Computed values

When an In atom (bonded to 6 O at 2.09 to 2.30 Å) in a-InGaO (In:Ga = 1:2) (defect-free, quenched sample 6) is calculated with r2SCAN with semicore states (remark: such values missed their lab check, which had only other elements; a learned potential made the glass), the ¹¹⁵In C_Q is 117 MHz.

When an In atom (bonded to 5 O; 3.42 Å from the defect) at an O vacancy holding one H (charge -1; as H on metal; the missing O was bonded to 2 Ga and 1 Zn; nearest metals Ga at 1.4 Å, Zn at 1.9 Å, Ga at 2.3 Å, Ga at 3.0 Å and Zn at 3.4 Å) in glassy InGaZnO₄ is calculated with HSE06 on r2SCAN geometries (remark: such values missed their lab check, which had only other elements; a learned potential made the glass; it may ionize in a larger cell; metals trap two of the electrons, and in HSE06 such forms are almost never as stable as charge +1), the ¹¹⁵In C_Q is 149 MHz.

We ran r²SCAN on an In atom (bonded to 5 O; 3.35 Å from the defect) at interstitial H (charge -1; as H on metal; nearest metals Zn at 1.6 Å, Zn at 1.8 Å, Zn at 2.6 Å, Ga at 2.9 Å and Ga at 3.4 Å) in amorphous indium gallium zinc oxide with an atomic ratio of In:Ga:Zn = 1:3:6 (remark: such values missed their lab check, which had only other elements; a learned potential made the glass; usually not the lowest form at this charge; includes a lasting rearrangement of the glass) and found that its ¹¹⁵In C_Q is 332 MHz and its ηQ is 0.48.

When an In atom (with a share of the trapped electrons; neighbours O at 2.13, 2.17, 2.24 and 2.40 Å; nearest metal Ga at 2.99 Å; 4.08 Å from the defect) at interstitial H (charge -1; as a hydroxyl; nearest metals In at 2.4 Å, In at 2.5 Å, In at 2.5 Å, In at 2.9 Å and Ga at 3.2 Å) in amorphous In-Ga oxide (In:Ga = 2:1) is calculated with r²SCAN (remark: such values missed their lab check, which had only other elements; a learned potential made the glass; it may ionize in a larger cell; metals trap two of the electrons, and in HSE06 such forms are almost never as stable as charge +1; includes a lasting rearrangement of the glass), the ¹¹⁵In C_Q is -238 MHz and the ηQ is 0.75.

We ran r2SCAN with semicore states on an In atom (bonded to 6 O at 2.13 to 2.42 Å) in a-InZnO (In:Zn = 5:1) (defect-free, quenched sample 6) (remark: such values missed their lab check, which had only other elements; a learned potential made the glass) and found that its ¹¹⁵In C_Q is 252 MHz.

We ran r²SCAN on an In atom (neighbours O at 2.06, 2.13, 2.13, 2.14 and 2.23 Å; nearest metal In at 3.14 Å; 2.22 Å from the defect) at an O vacancy (charge +2; the missing O was bonded to 2 In and 1 Ga; nearest metals Ga at 2.1 Å, In at 2.2 Å, In at 2.3 Å, In at 3.1 Å and Zn at 3.4 Å) in amorphous In-Ga-Zn oxide (In:Ga:Zn = 3:1:1) (remark: such values missed their lab check, which had only other elements; a learned potential made the glass) and found that its ¹¹⁵In C_Q is 296 MHz and its ηQ is 0.73.

We ran LAK on r2SCAN geometries on an In atom (neighbours O at 2.03, 2.07, 2.15, 2.21 and 2.33 Å; nearest metal In at 3.10 Å; 2.47 Å from the defect) at an O vacancy (charge +2; the missing O was bonded to 3 In; nearest metals In at 1.9 Å, In at 2.2 Å, In at 2.5 Å, In at 3.0 Å and In at 3.2 Å) in a-InZnO (In:Zn = 2:1) (remark: such values missed their lab check, which had only other elements; a learned potential made the glass) and found that its ¹¹⁵In C_Q is -257 MHz and its ηQ is 0.32.

We ran r2SCAN with semicore states on an In atom (bonded to 6 O at 2.08 to 2.37 Å) in amorphous indium gallium zinc oxide with an atomic ratio of In:Ga:Zn = 5:1:3 (defect-free, quenched sample 6) (remark: such values missed their lab check, which had only other elements; a learned potential made the glass) and found that its ¹¹⁵In C_Q is 240 MHz.

When an In atom (bonded to 5 O; 3.52 Å from the defect) at an O vacancy holding one H (charge +1; as H on metal; the missing O was bonded to 3 In; nearest metals In at 2.0 Å, In at 2.5 Å, In at 3.2 Å, In at 3.3 Å and Ga at 3.5 Å) in amorphous indium gallium zinc oxide with an atomic ratio of In:Ga:Zn = 3:2:1 is calculated with HSE06 on r2SCAN geometries (remark: such values missed their lab check, which had only other elements; a learned potential made the glass), the ¹¹⁵In C_Q is -135 MHz.

When an In atom (bonded to 4 O; 3.61 Å from the defect) at an O vacancy with one H 2.5 Å away (charge -1; as H on metal; the missing O was bonded to 4 In; the metals nearest to the vacant site are In at 1.9 Å, In at 2.0 Å, In at 2.0 Å, In at 2.4 Å and In at 3.7 Å) in amorphous In-Ga-Zn oxide (In:Ga:Zn = 4:1:1) is calculated with r²SCAN (remark: such values missed their lab check, which had only other elements; a learned potential made the glass; the structure isn't a minimum in HSE06; it may ionize in a larger cell; metals trap two of the electrons, and in HSE06 such forms are almost never as stable as charge +1; includes a lasting rearrangement of the glass), the ¹¹⁵In C_Q is -261 MHz and the ηQ is 0.79.

When an In atom (bonded to 5 O; 2.82 Å from the defect) at interstitial H (charge -1; as a hydroxyl; nearest metals Ga at 2.4 Å, Ga at 2.7 Å, Ga at 2.7 Å, Zn at 2.7 Å and Zn at 2.7 Å) in amorphous indium gallium zinc oxide with an atomic ratio of In:Ga:Zn = 1:3:2 is calculated with r²SCAN (remark: such values missed their lab check, which had only other elements; a learned potential made the glass; metals trap two of the electrons, and in HSE06 such forms are almost never as stable as charge +1; includes a lasting rearrangement of the glass), the ¹¹⁵In C_Q is -108 MHz and the ηQ is 0.56.

When an In atom (bonded to 5 O; 3.95 Å from the defect) at an O vacancy (charge +2; the missing O was bonded to 3 In and 1 Zn; nearest metals In at 2.0 Å, Zn at 2.2 Å, In at 2.2 Å, In at 2.9 Å and Zn at 3.1 Å) in amorphous In-Ga-Zn oxide (In:Ga:Zn = 10:1:1) is calculated with HSE06 on r2SCAN geometries (remark: such values missed their lab check, which had only other elements; a learned potential made the glass; includes a lasting rearrangement of the glass), the ¹¹⁵In C_Q is -354 MHz.

When an In atom (bonded to 5 O; 3.41 Å from the defect) at interstitial H (charge -1; as H on metal; nearest metals In at 1.8 Å, In at 1.9 Å, Ga at 2.8 Å, In at 3.1 Å and In at 3.4 Å) in amorphous In-Ga oxide (In:Ga = 3:1) is calculated with r²SCAN (remark: such values missed their lab check, which had only other elements; a learned potential made the glass; usually not the lowest form at this charge; the sign means little, as η is near 1), the ¹¹⁵In C_Q is -237 MHz and the ηQ is 0.92.

We ran r²SCAN on an In atom (bonded to 6 O; 3.65 Å from the defect) at an O vacancy (charge 0; the missing O was bonded to 1 In and 2 Zn; nearest metals In at 1.3 Å, Zn at 1.7 Å, Zn at 2.7 Å, Zn at 2.8 Å and Zn at 3.2 Å) in amorphous indium gallium zinc oxide with an atomic ratio of In:Ga:Zn = 5:1:6 (remark: such values missed their lab check, which had only other elements; a learned potential made the glass; includes a lasting rearrangement of the glass) and found that its ¹¹⁵In C_Q is -137 MHz and its ηQ is 0.59.

When an In atom (neighbours O at 2.11, 2.15, 2.26 and 2.28 Å; H at 1.76 Å; nearest metal Zn at 3.00 Å; 1.76 Å from the defect) at an O vacancy with one H 4.2 Å away (charge +1; as H on metal; the missing O was bonded to 3 In and 1 Zn; the metals nearest to the vacant site are In at 2.0 Å, In at 2.3 Å, In at 2.5 Å, Zn at 2.6 Å and Zn at 2.6 Å) in amorphous In-Zn oxide (In:Zn = 1:1) is calculated with HSE06 on r2SCAN geometries (remark: such values missed their lab check, which had only other elements; a learned potential made the glass), the ¹¹⁵In C_Q is -269 MHz and the ηQ is 0.50.

We ran r²SCAN on an In atom (bonded to 6 O; 2.82 Å from the defect) at interstitial H (charge +1; as a hydroxyl; nearest metals In at 2.7 Å, In at 2.8 Å, Zn at 2.9 Å, Zn at 2.9 Å and Ga at 3.1 Å) in amorphous indium gallium zinc oxide with an atomic ratio of In:Ga:Zn = 1:1:2 (remark: such values missed their lab check, which had only other elements; a learned potential made the glass) and found that its ¹¹⁵In C_Q is 223 MHz and its ηQ is 0.60.

We ran HSE06 on r2SCAN geometries on an In atom (bonded to 6 O; 3.95 Å from the defect) at interstitial H (charge +1; as a hydroxyl; nearest metals Zn at 2.3 Å, Zn at 2.4 Å, In at 2.5 Å, Zn at 2.5 Å and Zn at 2.6 Å) in a-InZnO (In:Zn = 1:2) (remark: such values missed their lab check, which had only other elements; a learned potential made the glass) and found that its ¹¹⁵In C_Q is 231 MHz.

When an In atom (bonded to 5 O at 2.07 to 2.24 Å) in glassy In₂O₃ (defect-free, quenched sample 7) is calculated with LAK on r2SCAN geometries (remark: such values missed their lab check, which had only other elements; a learned potential made the glass), the ¹¹⁵In C_Q is 187 MHz.

We ran HSE06 on r2SCAN geometries on an In atom (neighbours O at 2.06, 2.12, 2.18, 2.31 and 2.63 Å; H at 1.76 Å; nearest metal Ga at 3.12 Å; 1.76 Å from the defect) at an O vacancy with two H 2.2 and 4.7 Å away (charge +2; as one H on metal and a hydroxyl; the missing O was bonded to 2 In, 1 Ga and 1 Zn; the metals nearest to the vacant site are Zn at 2.0 Å, Ga at 2.1 Å, In at 2.5 Å, In at 2.9 Å and Ga at 3.2 Å) in amorphous indium gallium zinc oxide with an atomic ratio of In:Ga:Zn = 1:2:1 (remark: such values missed their lab check, which had only other elements; a learned potential made the glass) and found that its ¹¹⁵In C_Q is -362 MHz and its ηQ is 0.49.

We ran r2SCAN with semicore states on an In atom (bonded to 6 O at 2.08 to 2.41 Å) (the higher in coupling of 2 such) in amorphous indium gallium zinc oxide with an atomic ratio of In:Ga:Zn = 2:3:1 (defect-free, quenched sample 5) (remark: such values missed their lab check, which had only other elements; a learned potential made the glass) and found that its ¹¹⁵In C_Q is 422 MHz.

We ran LAK on r2SCAN geometries on an In atom (with a share of the trapped electrons; neighbours O at 2.11, 2.19, 2.26 and 2.57 Å; nearest metal Zn at 2.57 Å; 1.8 Å from the defect) at an O vacancy holding one H (charge -1; as H on metal; the missing O was bonded to 1 In and 2 Zn; nearest metals Zn at 1.2 Å, In at 1.8 Å, Zn at 2.0 Å, Zn at 3.2 Å and Zn at 3.3 Å) in amorphous indium gallium zinc oxide with an atomic ratio of In:Ga:Zn = 2:1:3 (remark: such values missed their lab check, which had only other elements; a learned potential made the glass; it may ionize in a larger cell; metals trap two of the electrons, and in HSE06 such forms are almost never as stable as charge +1) and found that its ¹¹⁵In C_Q is 430 MHz and its ηQ is 0.81.

When an In atom (bonded to 4 O and 1 H; to 5 O without the defect; 1.92 Å from the defect) at interstitial H (charge -1; as H on metal; nearest metals Ga at 1.8 Å, In at 1.9 Å, Ga at 2.8 Å, Ga at 3.0 Å and Zn at 3.2 Å) in amorphous indium gallium zinc oxide with an atomic ratio of In:Ga:Zn = 1:4:1 is calculated with LAK on r2SCAN geometries (remark: such values missed their lab check, which had only other elements; a learned potential made the glass; usually not the lowest form at this charge), the ¹¹⁵In C_Q is 156 MHz.

When an In atom (bonded to 4 O and 1 H; to 5 O without the defect; 1.84 Å from the defect) at interstitial H (charge -1; as H on metal; nearest metals Ga at 1.7 Å, In at 1.8 Å, Ga at 2.7 Å, In at 3.1 Å and Ga at 3.3 Å) in amorphous In-Ga oxide (In:Ga = 1:1) is calculated with HSE06 on r2SCAN geometries (remark: such values missed their lab check, which had only other elements; a learned potential made the glass; usually not the lowest form at this charge; includes a lasting rearrangement of the glass), the ¹¹⁵In C_Q is -287 MHz.

When an In atom (bonded to 4 O; 3.30 Å from the defect) at interstitial H (charge -1; as a hydroxyl; nearest metals Ga at 2.5 Å, Ga at 2.5 Å, Ga at 2.6 Å, Ga at 2.6 Å and Ga at 2.9 Å) in a-InGaO (In:Ga = 1:5) is calculated with LAK on r2SCAN geometries (remark: such values missed their lab check, which had only other elements; a learned potential made the glass; metals trap two of the electrons, and in HSE06 such forms are almost never as stable as charge +1; includes a lasting rearrangement of the glass), the ¹¹⁵In C_Q is -227 MHz.